DFT results

Formula  Space group  Theory  Result
rhombohedral Sc-Ir-Cu-Zn compound Sc4IrCu2Zn  #166  BEEF-vdW  density of states within about 0.2 eV of the Fermi level 0.710 states/eV per atom
tetragonal Fe-Rh-Zn compound Fe4Rh5Zn  #123  DFT-PBEsol  density of states within about 0.2 eV of the Fermi level 0.740 states/eV per atom; spin polarisation near the Fermi level -62.26 %; largest spin moment on one atom 3.139 μB